DFT results

Compound, Space group, Theory, Shear modulus [GPa], Young's modulus [GPa]
Bi4Te5Se, C2/m, r2SCAN+rVV10, 18, 46
NaGdSe2, R-3m, r²SCAN, 27, 66
rubidium boride (RbB₆), "Pm-3m, #221", r²SCAN, 119, 277
Sc6AsS3, C2/m, r²SCAN, 49, 122
Ni₃(PO₄)(P₂O₇), "P2₁/c, #14", r²SCAN, 46, 113
scandium hafnium oxide (Sc₂HfO₅), "Cmcm, #63", r²SCAN, 69, 182
Mn₃(SeO₃)₄, "P2₁/c, #14", r2SCAN+U+rVV10, 21, 54
In₅P₃S₃, "Pmm2, #25", r2SCAN+rVV10, 18, 46
MoOBr₃, "P2₁/c, #14", r2SCAN+U+rVV10, 12, 30
V2Si2O7, Fd-3m, r²SCAN, 178, 441
intermetallic Nb₂Zn₃Al, "P6₃/mmc, #194", r²SCAN, 103, 253
titanium aluminum oxide (Ti₃Al₂O), "P4₁32, #213", r²SCAN, 112, 271
intermetallic LiCa₃Ga₃, "C2/m, #12", GGA-PBEsol, 18, 46
GdCr3(BO3)4, R32, r2SCAN+U, 74, 196
CsInI2, R-3m, r2SCAN+rVV10, 5, 14
manganese nickel phosphide (MnNiP), "Pnma, #62", r²SCAN, 76, 193